{"compound": "Al(acac)Cl adsorbed on Al/Ir-terminated IrAl(110)", "system": "acac: acetylacetonate", "method": "rev-vdW-DF2", "shortest interfacial Al–Ir bond, adsorbate Al to surface Ir [Å]": 2.48, "shortest aluminum-aluminum bond from adsorbate to surface [Å]": 2.74, "shortest interfacial C–Ir bond, adsorbate C to surface Ir [Å]": 2.22, "shortest interfacial O–Al bond, adsorbate O to surface Al [Å]": 1.86, "longest intra-adsorbate C-C bond length [Å]": 1.52, "length of the Al–O bond in the adsorbed state [Å]": 1.86}
{"compound": "[Ru(NO3)(OH)(H2O)4]⁺ dissolved in water", "system": "octahedral, doublet, ligand bound by 1 O; ligand, in any protonation state: nitrate", "method": "B3LYP-D4/C-PCM with no outer waters", "remark": "a structure keeps a stray imaginary mode", "length of the ruthenium–oxygen bond to the ligand [Å]": 2.108, "Ru–O(hydroxide) bond distance [Å]": 1.917, "d_min(Ru–OH2) [Å]": 2.062, "maximum Ru–O(water) bond length [Å]": 2.109}
{"compound": "a-GaZnO (Ga:Zn = 1:2)", "system": "Ga atom (bonded to 4 O; 2.37 Å from the defect) at interstitial H (charge -1; as a hydroxyl; nearest metals Zn at 2.4 Å, Ga at 2.4 Å, Zn at 2.4 Å, Zn at 2.7 Å and Zn at 2.7 Å)", "method": "LAK on r2SCAN geometries", "remark": "such values missed their lab check; a learned potential made the glass; metals trap two of the electrons, and in HSE06 such forms are almost never as stable as charge +1", "nuclear quadrupole coupling constant C_Q of ⁷¹Ga [MHz]": 10.4}
{"compound": "a-InZnO (In:Zn = 1:5)", "system": "O atom (bonded to 1 In and 3 Zn at 1.97 to 2.17 Å), defect-free quenched configuration #2", "method": "HSE06 on r2SCAN geometries", "remark": "such values missed their lab check; a learned potential made the glass; the sign means little, as η is near 1", "¹⁷O quadrupolar coupling constant C_Q [MHz]": -3.79}
{"compound": "monoclinic InGaZnO4", "space_group": "No. 10", "system": "rhodium at the gallium position, cation-ordered structure, lowest-energy configuration for each charge state", "method": "HSE", "remark": "the supercell may bias an open shell's anisotropy; not checked against measurements", "biaxial strain coefficient of the formation energy, (001) plane, tensile strain positive, charge state q = 0 [meV/%]": -86, "formation energy change per unit tensile strain under [100] uniaxial stress, defect charge 0 [meV/%]": -22}
{"compound": "gas-phase reaction [SnMe2]2 → 2 SnMe2", "method": "a collision-limit estimate on ωB97M-V//PBE0-D3(BJ)", "remark": "not checked against measurements", "log₁₀ of the upper-bound high-pressure-limit rate coefficient in s⁻¹ at 200 °C": 4.9, "log₁₀ of the upper-bound high-pressure-limit rate coefficient in s⁻¹ at 300 °C": 7.2, "log₁₀ of the upper-bound high-pressure-limit rate coefficient in s⁻¹ at 400 °C": 8.7}
{"compound": "N on O's site in amorphous In-Ga oxide (In:Ga = 1:5)", "system": "at an O site originally bonded to Ga at 1.89 Å, Ga at 1.93 Å, Ga at 2.06 Å, Ga at 2.28 Å", "method": "DD-PBE0", "remark": "a learned potential made the glass; not checked against measurements, and a related check on crystals missed; one site in one model", "V_O filling energy per ½N2 (charge 0 vacant, -1 occupied, εF at the CBM, negative if energy is released) [eV]": -0.67, "V_O filling energy per ½N2 (charge +2 vacant, -1 occupied, εF at the CBM, negative if energy is released) [eV]": -1.30}
{"compound": "N on O's site in amorphous In-Ga-Zn oxide (In:Ga:Zn = 1:1:4)", "system": "mean over sites", "method": "r²SCAN", "remark": "a learned potential made the glass; not checked against measurements, and a related check on crystals missed; a single hole may be bound too weakly", "effective correlation energy U [eV]": 0.53}
{"compound": "OH-terminated m-HfO2(-111) (terminal OH: 2.3 nm⁻², bridging OH: 2.3 nm⁻²)", "system": "Hf atom (bonded to 3 N and 5 C) of intact adsorbed HfCp(NMe2)3, adsorbed at an areal density of 0.76/nm²", "method": "PBEsol ΔSCF on r2SCAN+rVV10 geometries", "remark": "its lab check passed, but had no case like this; its calibration, in a metal, may not carry over; less sure for a transition metal in a compound", "Hf 4f7/2 binding energy (referenced to the vacuum level of the adsorbate-free surface, calibrated to one measured line) [eV]": 20.90}
{"compound": "gas-phase dissociative electron attachment e⁻ + TeCl(NHMe) → TeCl⁻ + NHMe", "method": "CCSD(T)//ωB97X-D3(BJ)", "remark": "not checked against measurements", "thermochemical onset at 0 K [eV]": -0.11}
{"compound": "orthorhombic Sc9Ni5Ge8", "space_group": "No. 71", "system": "r²SCAN geometry, a < b < c setting", "method": "r2SCAN+SOC + Boltzmann transport with a constant relaxation time", "remark": "the same calculation in r2SCAN missed its lab check on Hall coefficients for a constant mean free path; a component's sign depends on the scattering that is assumed; may not be converged; so anisotropic that a polycrystal's value can lie far from the mean", "295 K ordinary Hall coeff. (low field, B along a, − for electrons, + for holes) [×10⁻¹⁰ m³/C]": 5.42, "initial slope dρ_H/dB of the ordinary Hall resistivity for B ∥ b at 295 K (negative if electron-like) [×10⁻¹⁰ m³/C]": 0.438, "low-field ordinary Hall coeff. (295 K, B ∥ c, n-type negative) [×10⁻¹⁰ m³/C]": -0.140, "ordinary Hall effect (OHE) coefficient averaged over orientations at 295 K (weak field, negative for electrons) [×10⁻¹⁰ m³/C]": 1.91}
{"compound": "P21/c HfO2 with 3.12% of the cations replaced by Al and 3.12% by V", "system": "relaxed lattice parameters and positions (zero stress), one Hf30AlVO64 SQS, no configurational averaging", "method": "LDA", "remark": "not checked against measurements", "shortest axis of the pseudocubic unit cell [Å]": 5.030, "pseudocubic lattice parameter bpc, with apc ≤ bpc ≤ cpc [Å]": 5.109, "longest pseudocubic lattice parameter [Å]": 5.211}
{"compound": "gas-phase CF3CH2OCF2⁺ production via e⁻ + CF3CH2OCF2CHF2 → CF3CH2OCF2⁺ + CHF2 + 2e⁻", "system": "parent molecule: 1,1,2,2-tetrafluoroethyl 2,2,2-trifluoroethyl ether", "method": "r2SCAN-D4//ωB97X-D3(BJ)", "thermochemical onset at 0 K [eV]": 11.31}
{"compound": "the gas-phase protolysis Pt(MeCp)(CH3)3 + HCl → Pt(MeCp)(CH3)2Cl + CH4", "method": "transition-state theory with Eckart tunneling on ωB97M-V//ωB97X-D3(BJ)", "remark": "this method missed its lab check on rates", "log10 of the per-collision reaction probability at 100 °C in the high-pressure limit": -20.3, "log10 of the per-collision reaction probability at 200 °C in the high-pressure limit": -17.0, "log10 of the per-collision reaction probability at 300 °C in the high-pressure limit": -14.9, "log10 of the per-collision reaction probability at 400 °C in the high-pressure limit": -13.3}
{"compound": "isolated Se⁰–Bi⁰ atom pair", "system": "lowest electronic state found, positive when Bi carries the partial positive charge", "method": "scalar-relativistic r2SCAN", "dipole at 0.35 Å internuclear separation [D]": -3.34, "dipole at 0.4 Å internuclear separation [D]": -2.02, "dipole at 0.45 Å internuclear separation [D]": 2.09, "dipole at 0.5 Å internuclear separation [D]": 3.76, "dipole at 0.6 Å internuclear separation [D]": 1.23, "dipole at 0.7 Å internuclear separation [D]": -1.47}
{"compound": "Si40O40N18C10H14 model of amorphous SiOCN with 11 at.% hydrogen", "system": "reaction Si-C + HF → Si-F + H-C of one molecule with one Si-C bond, at one 1.84 Å bond picked for a low transition state, with the attacked Si bonded to 2 O, 1 N and 1 C, and the leaving C to 4 Si at angles of 96°, 103° and 119° to the bond", "method": "r2SCAN on r2SCAN+rVV10 geometries", "remark": "not checked against measurements; the glass is a bond-switching model", "E(pre-reaction complex) − E(empty glass) − E(free molecule) [eV]": -0.40}
{"compound": "(012)-oriented orthorhombic Ni2Si surface", "space_group": "No. 62", "system": "outer planes as cut: Ni/Ni/Ni/Ni at depths of 0.0/0.1/0.5/0.6 Å, axes: 5.0 × 3.7 × 7.0 Å", "method": "optB88-vdW//rev-vdW-DF2", "remark": "not checked against measurements", "surface formation energy (at mid-range chemical potentials) [J/m2]": 2.35}
{"compound": "zinc-blende GaAs", "space_group": "F-43m", "system": "Fe on Ga's site, neutral, 5 unpaired electrons", "method": "r²SCAN", "Fe self-force constant (same in all directions) [eV/Å²]": 9.1}
{"compound": "hydrogen interstitial (H_i) in a-In-Ga-Zn-O with In:Ga:Zn = 1:1:2", "system": "162-atom cell, configuration 8", "method": "HSE06 + transition-state theory with r2SCAN prefactors", "remark": "a learned potential made the glass; the activation energy is too high, to judge by measurements", "log₁₀(D / cm² s⁻¹) in charge state +1 at 100 °C": -16.3, "log₁₀(D / cm² s⁻¹) in charge state +1 at 200 °C": -13.2, "log₁₀(D / cm² s⁻¹) in charge state +1 at 300 °C": -11.3, "log₁₀(D / cm² s⁻¹) in charge state +1 at 400 °C": -9.9}
{"compound": "CCH2CH2C_ad → 2 CH2C_ad on Ir(111)", "method": "harmonic transition-state theory on optB88-vdW//rev-vdW-DF2", "remark": "the same calculation in rev-vdW-DF2 missed its lab check on barriers", "log10(k1/s⁻¹), forward step, T = 200 °C": -0.7, "log10(k1/s⁻¹), forward step, T = 300 °C": 1.9, "log10(k1/s⁻¹), forward step, T = 400 °C": 3.8, "log10(k_rev/s⁻¹) at 300 °C, per site at unit coverages": 2.1}
{"compound": "ClF3 on Si0.5Ge0.5(100)-(2×1):H, one H on every dimer atom", "system": "adsorbed as the whole molecule, 0.82 per square nanometre", "method": "r2SCAN+rVV10", "remark": "not checked against measurements; one random arrangement of the alloy; at best metastable, as a reacted form is lower in r2SCAN+rVV10", "adsorption energy E_ads (negative = exothermic) [eV]": -0.55}
{"compound": "amorphous In-Ga-Zn-O (In:Ga:Zn = 1:2:1)", "system": "H atom (neighbours Ga at 1.57 Å (which has 4 O); nearest O at 2.29 and 2.64 Å) at an O vacancy holding one H (charge 0; as H on metal; the missing O was bonded to 1 In and 2 Ga; nearest metals In at 1.7 Å, Ga at 1.8 Å, In at 2.7 Å, Ga at 2.8 Å and Ga at 3.3 Å)", "method": "LAK on r2SCAN geometries", "remark": "a learned potential made the glass; it may ionize in a larger cell; this form is never the stable one in HSE06", "s-orbital spin population in the atom's PAW sphere [electrons]": 0.004}
{"compound": "clean Cu(111) vs. amorphous HfO2 with 6.7 OH/nm²", "system": "initial uptake of methoxo(methyl)bis(methylcyclopentadienyl)hafnium after the inhibitor pyridine (100 Pa; a full layer wherever it stays), precursor partial pressure 10 Pa", "method": "transition-state theory on r2SCAN+rVV10 (no better than guessing on published processes)", "remark": "this method missed its lab check on sticking probabilities; first steps on ideal surfaces, not a film's selectivity; one patch of a glass that a learned potential made; the limits are for a further step that takes 1 s or no time; this approach missed its lab check on selectivity; uptake on Cu(111) may be too low; uptake on HfO2 may be too low", "lower limit of log10 of the uptake-rate ratio Cu(111)/HfO2 at 150 °C": -69.2, "lower limit of log10 of the uptake-rate ratio Cu(111)/HfO2 at 350 °C": -2.9, "upper limit of log10(R_Cu(111)/R_HfO2) for uptake at 150 °C": -67.9, "upper limit of log10(R_Cu(111)/R_HfO2) for uptake at 350 °C": 1.4}
{"compound": "Al3Sc", "space_group": "Pm-3m", "system": "Ru on Al's site", "method": "r²SCAN", "Bader charge on Ru [e]": -2.51, "Ru magnetic moment [Bohr magnetons]": 0.0, "trace of the relaxation volume tensor [Å3]": -2.6, "d_min(Ru-Al) [Å]": 2.75, "d_min(Ru-Sc) [Å]": 2.94}
{"compound": "carbon at the Σ9 (221)[1-10] symmetric tilt grain boundary in bcc molybdenum", "system": "1 solute atom per 0.89 nm²", "method": "r²SCAN", "remark": "only its sign was checked against measurements", "change in Griffith work of interfacial separation per solute atom (Rice-Wang, negative if embrittling), solute at the energetically preferred site on either fracture surface [eV]": 0.54, "change in work of separation per unit area (solute at its most stable site on either fracture surface) [J/m2]": 0.10}
{"compound": "fluorinated α-Al2O3(0001), with 15.3 F per nm²", "system": "reaction Al* + 3 F* + 3 SiI4(g) → Al vacancy + AlI3(g) + 3 SiFI3(g) at a top Al atom (originally bonded to 3 O and 3 F), 1.37 nm² cell", "method": "RPBE//r2SCAN+rVV10", "remark": "r2SCAN+rVV10 missed its lab check on which materials etch", "total reaction energy per atom removed [eV]": 1.83}
{"compound": "amorphous TiO2 surface bearing 4.1 OH groups per nm²", "system": "reaction O-[C5H13O2Si]* + MoO2Cl2 → O-MoOCl2(O[C5H13O2Si])* at a full inhibitor layer of trimethoxy(propyl)silane (bound by Si(nPr)(OMe)3 + H* → SiC5H13O2* + CH4O; 2.0 per nm²), 1.46 nm² periodic slab, gas held at 10 Pa", "method": "transition-state theory on ωB97M-V//r2SCAN+rVV10", "remark": "not checked against measurements; an unconfirmed saddle; one patch of a glass that a learned potential made; the product can fall back, so it assumes a further step that takes 1 s; with estimated vibrations", "log10 of net reaction events per site per second at 250 °C, disregarding competing reactions": -9.5, "log10 of net reaction events per site per second at 400 °C, disregarding competing reactions": -10.4, "log10 of net reaction events per site per second at 550 °C, disregarding competing reactions": -11.1}
{"compound": "gaseous MoCl4(NH2)⁻", "system": "triplet, anion of: amidotetrachloromolybdenum", "method": "PBE0-D3(BJ)//ωB97X-D3(BJ)", "remark": "the singlet is spin-contaminated, so the true gap is probably about twice this", "singlet–triplet splitting ΔEST (singlet minus triplet, no ZPE) [eV]": 0.36}
{"compound": "2H-WS2", "system": "sulfur divacancy (Va_S–Va_S), 2H phase, at the experimental lattice parameters, q = 0", "method": "r²SCAN", "remark": "such values missed their lab check, which had only other elements", "initial-state W 4f core-level binding-energy shift relative to the perfect crystal, averaged over 3 atoms 1.6 Å from the defect center [eV]": -0.03, "initial-state S 2p core-level binding-energy shift relative to the perfect crystal, averaged over 12 atoms 3.4 Å from the defect center [eV]": 0.10, "initial-state S 2p BE shift vs. pristine bulk (one atom, 4.9 Å from defect center) [eV]": -0.01}
{"compound": "an isolated pair of neutral Xe and Pb atoms", "system": "lowest electronic state found, the interaction energy over the bare nuclei's repulsion", "method": "scalar-relativistic r2SCAN", "remark": "not checked against measurements; lacks spin-orbit coupling, which matters here", "screening function Φ(R = 3.25 Å)": -6.22e-06}
{"compound": "slab model of the monoclinic ZrO2 (-111) surface (P21/c, free-standing, 5 cation layers)", "system": "4 H2O adsorbed on each surface per 44 Å² cell", "method": "r2SCAN+rVV10", "remark": "not checked against measurements", "Δd_1,2/d_bulk (cation layers counted from the surface, average of both surfaces) [%]": 0.0, "Δd_2,3/d_bulk (cation layers counted from the surface, average of both surfaces) [%]": 0.3}
{"compound": "lanthanum and niobium co-doped tetragonal-phase ZrO2 (P42/nmc), at 6.25% and 6.25% of cation sites, respectively", "system": "relaxed lattice parameters and positions (zero stress), one Zr28La2Nb2O64 SQS, no configurational averaging", "method": "r2SCAN+rVV10", "average Z*_Born(La) [e]": 4.29, "average Z*_Born(Zr) [e]": 5.46, "average Z*_Born(Nb) [e]": 6.05, "average Z*_Born(O) [e]": -2.71}